rVV10 predicts that C14H24CoN2O15As4 (No. 15) has a volume per atom of 10.3 Å^3/atom.
HSE06 predicts that AuAsO2 (No. 12) has a theoretical bandgap energy of 1.85 eV.
r²SCAN gives Ti3Ni3PtP4 (Cm) a volume per atom of 15.1 Å^3/atom.
LDA predicts that Ag2GeSSe2 (Cmc21) (+2.4% biaxial strain in the (001) plane) has a theoretical Eg (direct) of 0.342 eV.
PBEsol predicts that Ga2Al2NAs3 (No. 8) (on the lattice of Ga2Al2NP3) has a theoretical bandgap energy of 0.00 eV.
TASK gives TaPtSi (No. 62) (-0.75% biaxial strain in the (001) plane) a theoretical bandgap energy of 0.00 eV.
BEEF-vdW gives Ba2RuNbO6 (P4/mmm) (P4/mmm order with 33% unlike pairs) a net magnetization of 0.11 μB per atom.
r²SCAN predicts that Mo2O3 (No. 167) (+2% uniaxial strain along [11-20]) has a volume per atom of 10.6 Å^3/atom.